Computed values

With HSE06 hybrid DFT, we obtain for a Be-for-Si substitution neighboring a P-for-Si substitution in 4H-silicon carbide (4H polytype, charge 0, spin 1/2, on the hexagonal site of Si and the quasi-cubic site of Si, about C1 symmetry, nucleus: Si with 4 C at 1.86 to 1.90 Å, 1.86 Å from the atom with the most spin, the 2nd highest in isotropic coupling's size of 3 such) (remark: the isotropic part lacks core polarization) a ²⁹Si HFC A_xx (principal value of smallest magnitude) of 24.4 MHz, a median-magnitude eigenvalue of A(²⁹Si) of 25.7 MHz and a ²⁹Si A-tensor eigenvalue of greatest magnitude of 27.7 MHz.